- InGaZnO4 in a low-density amorphous state at 4.75 g/cm³, O atom (neighbours Ga at 1.83 Å (which has 4 O), Zn at 1.96 Å (4 O), In at 2.11 Å (3 O); 1.76 Å from the defect) at an O vacancy (charge +1; the missing O was bonded to 1 In, 1 Ga and 2 Zn; nearest metals Zn at 2.1 Å, Ga at 2.2 Å, In at 2.4 Å, Zn at 2.9 Å and Zn at 2.9 Å): LAK on r2SCAN geometries (remark: not checked against measurements; a learned potential made the glass; this form is never the stable one in HSE06) ¹⁷O isotropic hyperfine coupling constant -70.5 MHz, ¹⁷O hyperfine coupling Axx (smallest-magnitude principal value) -59.8 MHz, principal ¹⁷O HFCC (middle in magnitude) -60.5 MHz, ¹⁷O hyperfine tensor eigenvalue of greatest magnitude -91.1 MHz